Crystal & Space group & System & experiment & Theory & Theoretical band gap [eV] \\
\hline
GaP & - & - & band gap = 2.3 eV (zincblende, 300 K) & GW (G0W0 from PBE) & 2.24 \\
rutile-type CaBr$_2$ & - & at 1 GPa & - & r2SCAN & 5.00 \\
LiTaO3 & P21/c & - & LiTaO3 (R3c): band gap = 4.7 eV & LDA & 3.91 \\
W$_2$Ni$_3$Si & P6$_3$/mmc & - & - & r2SCAN+rVV10 & 0.00 \\
scheelite-type AgTcO4 & I41/a & at 3 GPa & - & HSE06 & 2.47 \\
SnCdSSe & - & 2D form, under an in-plane biaxial strain of -1.6% & - & HSE06 & 0.69 \\
monoclinic AlNbO$_4$ & - & +2.4% uniaxial strain parallel to [100] & - & revPBE & 3.50 \\
ScGe$_2$SbTe$_5$ & P3m1 & +0.5% uniaxial strain parallel to [11-20] & - & PBE+D2 & 0.37 \\